Calculations on Bi₄O₅I₂ (P2₁) with r2SCAN shifted to the HSE06 gap yield a long-wavelength refractive index of 2.40, an electronic part of the relative permittivity (ε_el) of 5.77, an index of refraction at 589 nm of 2.54, a long-wavelength Δn of 0.058, a Δn(589 nm) of 0.071 and a ν_d of 14.

Calculations on LiAcO(TeO₃) (P2₁/m) with r2SCAN shifted to the HSE06 gap yield a long-wavelength refractive index of 1.99, an electronic part of the relative permittivity (ε_el) of 3.94, an index of refraction at 589 nm of 2.04, a long-wavelength Δn of 0.160, a Δn(589 nm) of 0.185 and a ν_d of 26.

With r2SCAN+rVV10 shifted to the HSE06 gap, we obtain for Rb₄K₂BiAs (P6̄m2) a long-wavelength refractive index of 2.70, an electronic part of the relative permittivity (ε_el) of 7.31, an index of refraction at 589 nm of 2.41, a long-wavelength Δn of 0.192, a Δn(589 nm) of 0.284 and a direct absorption onset at α = 1 μm⁻¹ of 0.69 eV.

With r2SCAN+U+rVV10 shifted to the HSE06 gap, we obtain for KSrCrCl₆ (P3̄1c) a long-wavelength refractive index of 1.70, an electronic part of the relative permittivity (ε_el) of 2.88, an index of refraction at 589 nm of 1.73, a long-wavelength Δn of 0.019, a Δn(589 nm) of 0.020 and a ν_d of 30.

With r2SCAN+rVV10 shifted to the HSE06 gap, we obtain for LiAgTcBr₆ (P3̄1c) a long-wavelength refractive index of 2.38, an electronic part of the relative permittivity (ε_el) of 5.66, an index of refraction at 589 nm of 2.77, a long-wavelength Δn of 0.041, a Δn(589 nm) of 0.097 and a direct absorption onset at α = 1 μm⁻¹ of 2.29 eV.

Calculations on CsRb3Cd2Ge2 (Pm) with r2SCAN shifted to the HSE06 gap yield a long-wavelength refractive index of 3.14, an electronic part of the relative permittivity (ε_el) of 9.87, an index of refraction at 589 nm of 3.64, a long-wavelength Δn of 0.583, a Δn(589 nm) of 1.488 and a direct absorption onset at α = 1 μm⁻¹ of 0.80 eV.

With r2SCAN+rVV10 shifted to the HSE06 gap, we obtain for C₁₆H₈S₄Se₄ (P1̄) a long-wavelength refractive index of 2.01, an electronic part of the relative permittivity (ε_el) of 4.03, an index of refraction at 589 nm of 2.09, a long-wavelength Δn of 0.236, a Δn(589 nm) of 0.270 and a ν_d of 16.

Calculations on SrY2O4 (Fd-3m) with r2SCAN shifted to the HSE06 gap yield a long-wavelength refractive index of 1.83, an electronic part of the relative permittivity (ε_el) of 3.36, an index of refraction at 589 nm of 1.86, a ν_d of 40, a direct absorption onset at α = 1 μm⁻¹ of 5.57 eV and a theoretical absorption onset relative to the band gap of 0.29 eV.

Calculations on TlGdMnS₃ (Cmcm) with r2SCAN+rVV10 shifted to the HSE06 gap yield a long-wavelength refractive index of 2.47, an electronic part of the relative permittivity (ε_el) of 6.11, an index of refraction at 589 nm of 2.64, a long-wavelength Δn of 0.122, a Δn(589 nm) of 0.159 and a ν_d of 11.

Calculations on K₂AuBr₂Cl₂ (Fmmm) with r2SCAN+rVV10 shifted to the HSE06 gap yield a long-wavelength refractive index of 2.08, an electronic part of the relative permittivity (ε_el) of 4.34, an index of refraction at 589 nm of 1.44, a long-wavelength Δn of 0.623, a Δn(589 nm) of 0.578 and a direct absorption onset at α = 1 μm⁻¹ of 1.57 eV.

Calculations on KTlUO₄ (I4mm) with r2SCAN shifted to the HSE06 gap yield a long-wavelength refractive index of 2.02, an electronic part of the relative permittivity (ε_el) of 4.08, an index of refraction at 589 nm of 2.08, a long-wavelength Δn of 0.047, a Δn(589 nm) of 0.034 and a ν_d of 24.

Calculations on K2Na3GaBr6 (C2/m) with r2SCAN+rVV10 shifted to the HSE06 gap yield a long-wavelength refractive index of 1.79, an electronic part of the relative permittivity (ε_el) of 3.19, an index of refraction at 589 nm of 1.83, a long-wavelength Δn of 0.022, a Δn(589 nm) of 0.024 and a ν_d of 23.

With r2SCAN shifted to the HSE06 gap, we obtain for IrAsP (P2₁/c) a long-wavelength refractive index of 3.93, an electronic part of the relative permittivity (ε_el) of 15.5, an index of refraction at 589 nm of 4.69, a long-wavelength Δn of 0.079, a Δn(589 nm) of 0.587 and a direct absorption onset at α = 1 μm⁻¹ of 1.76 eV.

Calculations on CrSO₄·3H₂O (Cc) with r2SCAN+U shifted to the HSE06 gap yield a long-wavelength refractive index of 1.55, an electronic part of the relative permittivity (ε_el) of 2.40, an index of refraction at 589 nm of 1.56, a long-wavelength Δn of 0.028, a Δn(589 nm) of 0.029 and a ν_d of 78.

Calculations on NaW₂O₅(AsO₄) (P2₁2₁2₁) with r2SCAN shifted to the HSE06 gap yield a long-wavelength refractive index of 2.01, an electronic part of the relative permittivity (ε_el) of 4.04, an index of refraction at 589 nm of 2.08, a long-wavelength Δn of 0.068, a Δn(589 nm) of 0.087 and a ν_d of 20.

Calculations on NaRaBO₃ (C2/m) with r2SCAN shifted to the HSE06 gap yield a long-wavelength refractive index of 1.72, an electronic part of the relative permittivity (ε_el) of 2.97, an index of refraction at 589 nm of 1.74, a long-wavelength Δn of 0.030, a Δn(589 nm) of 0.031 and a ν_d of 58.

Calculations on Sn3S2Cl2 (C2/m) with r2SCAN+rVV10 shifted to the HSE06 gap yield a long-wavelength refractive index of 2.86, an electronic part of the relative permittivity (ε_el) of 8.16, an index of refraction at 589 nm of 3.52, a long-wavelength Δn of 0.365, a Δn(589 nm) of 1.050 and a direct absorption onset at α = 1 μm⁻¹ of 1.99 eV.

Calculations on C₁₅H₁₃NiS₄ (P1̄) with r2SCAN+rVV10 shifted to the HSE06 gap yield a long-wavelength refractive index of 2.08, an electronic part of the relative permittivity (ε_el) of 4.32, an index of refraction at 589 nm of 2.21, a long-wavelength Δn of 0.627, a Δn(589 nm) of 0.904 and a direct absorption onset at α = 1 μm⁻¹ of 1.79 eV.

With r2SCAN shifted to the HSE06 gap, we obtain for Cu3ScTe3 (R-3) a long-wavelength refractive index of 3.54, an electronic part of the relative permittivity (ε_el) of 12.5, an index of refraction at 589 nm of 4.24, a long-wavelength Δn of 0.209, a Δn(589 nm) of 0.019 and a direct absorption onset at α = 1 μm⁻¹ of 1.43 eV.

With r2SCAN+U shifted to the HSE06 gap, we obtain for YTiSi2O7 (C2) a long-wavelength refractive index of 1.77, an electronic part of the relative permittivity (ε_el) of 3.13, an index of refraction at 589 nm of 1.79, a long-wavelength Δn of 0.054, a Δn(589 nm) of 0.057 and a ν_d of 46.

Calculations on CuTeF₆ (P1̄) with r2SCAN shifted to the HSE06 gap yield a long-wavelength refractive index of 1.79, an electronic part of the relative permittivity (ε_el) of 3.19, an index of refraction at 589 nm of 1.89, a long-wavelength Δn of 0.213, a Δn(589 nm) of 0.326 and a ν_d of 7.1.

With r2SCAN+U+rVV10 shifted to the HSE06 gap, we obtain for CsTlCo₂Cl₈ (P1̄) a long-wavelength refractive index of 1.94, an electronic part of the relative permittivity (ε_el) of 3.76, an index of refraction at 589 nm of 2.19, a long-wavelength Δn of 0.024, a Δn(589 nm) of 0.428 and a direct absorption onset at α = 1 μm⁻¹ of 2.03 eV.

Calculations on Cs2MgBe2Se4 (C2/m) with r2SCAN+rVV10 shifted to the HSE06 gap yield a long-wavelength refractive index of 2.20, an electronic part of the relative permittivity (ε_el) of 4.84, an index of refraction at 589 nm of 2.29, a long-wavelength Δn of 0.028, a Δn(589 nm) of 0.031 and a ν_d of 19.

Calculations on Cd₂UTcO₈ (Cmmm) with r2SCAN shifted to the HSE06 gap yield a long-wavelength refractive index of 2.41, an electronic part of the relative permittivity (ε_el) of 5.83, an index of refraction at 589 nm of 2.67, a long-wavelength Δn of 0.471, a Δn(589 nm) of 0.506 and a direct absorption onset at α = 1 μm⁻¹ of 2.06 eV.

Calculations on Cs₂PaSe₃ (C2/m) with r2SCAN+rVV10 shifted to the HSE06 gap yield a long-wavelength refractive index of 2.09, an electronic part of the relative permittivity (ε_el) of 4.35, an index of refraction at 589 nm of 2.17, a long-wavelength Δn of 0.050, a Δn(589 nm) of 0.062 and a direct absorption onset at α = 1 μm⁻¹ of 3.01 eV.

With r2SCAN+rVV10 shifted to the HSE06 gap, we obtain for Rb₃CePu₂S₆ (C2/m) a long-wavelength refractive index of 2.08, an electronic part of the relative permittivity (ε_el) of 4.32, an index of refraction at 589 nm of 2.17, a long-wavelength Δn of 0.177, a Δn(589 nm) of 0.239 and a direct absorption onset at α = 1 μm⁻¹ of 2.55 eV.

Calculations on C₁₄H₁₈F₆N₂O₂ (P1̄) with r2SCAN+rVV10 shifted to the HSE06 gap yield a long-wavelength refractive index of 1.58, an electronic part of the relative permittivity (ε_el) of 2.51, an index of refraction at 589 nm of 1.60, a long-wavelength Δn of 0.140, a Δn(589 nm) of 0.155 and a ν_d of 54.

With r2SCAN+rVV10 shifted to the HSE06 gap, we obtain for Rb₂HfSe₃ (Cmcm) a long-wavelength refractive index of 2.18, an electronic part of the relative permittivity (ε_el) of 4.77, an index of refraction at 589 nm of 2.42, a long-wavelength Δn of 0.198, a Δn(589 nm) of 0.510 and a direct absorption onset at α = 1 μm⁻¹ of 2.31 eV.

With r2SCAN shifted to the HSE06 gap, we obtain for Sr₂Zn₂AsP₂ (C2/m) a long-wavelength refractive index of 3.13, an electronic part of the relative permittivity (ε_el) of 9.80, an index of refraction at 589 nm of 3.56, a long-wavelength Δn of 0.198, a Δn(589 nm) of 0.411 and a direct absorption onset at α = 1 μm⁻¹ of 1.00 eV.

With r2SCAN+rVV10 shifted to the HSE06 gap, we obtain for K₃Sm₂HoTe₆ (C2/m) a long-wavelength refractive index of 2.50, an electronic part of the relative permittivity (ε_el) of 6.27, an index of refraction at 589 nm of 2.82, a long-wavelength Δn of 0.181, a Δn(589 nm) of 0.332 and a direct absorption onset at α = 1 μm⁻¹ of 2.78 eV.

With r2SCAN+U+rVV10 shifted to the HSE06 gap, we obtain for NiCoCl₄ (P2/m) a long-wavelength refractive index of 1.90, an electronic part of the relative permittivity (ε_el) of 3.61, an index of refraction at 589 nm of 1.94, a long-wavelength Δn of 0.068, a Δn(589 nm) of 0.076 and a ν_d of 32.

Calculations on Sr₂ZnBi₂ (Cmc2₁) with r2SCAN+rVV10 shifted to the HSE06 gap yield a long-wavelength refractive index of 3.64, an electronic part of the relative permittivity (ε_el) of 13.3, an index of refraction at 589 nm of 4.31, a long-wavelength Δn of 0.090, a Δn(589 nm) of 0.151 and a direct absorption onset at α = 1 μm⁻¹ of 0.54 eV.